According to r²SCAN, a Zn atom (neighbours O at 1.98, 2.04, 2.09 and 2.35 Å; nearest metal Zn at 2.76 Å; 1.94 Å from the defect) at an O vacancy (charge +1; the missing O was bonded to 1 In and 3 Zn; nearest metals Zn at 1.9 Å, Zn at 1.9 Å, Zn at 2.5 Å, In at 2.6 Å and In at 3.3 Å) in amorphous indium-zinc oxide (1:3 In:Zn) (remark: not checked against measurements; a learned potential made the glass; it may ionize in a larger cell; the isotropic part lacks core polarization; this form is never the stable one in HSE06) has an isotropic ⁶⁷Zn hyperfine coupling of 192 MHz, a principal ⁶⁷Zn hyperfine value (smallest in size) of 186 MHz, a principal ⁶⁷Zn hyperfine value (middle in size) of 187 MHz and a principal ⁶⁷Zn hyperfine value (largest in size) of 203 MHz.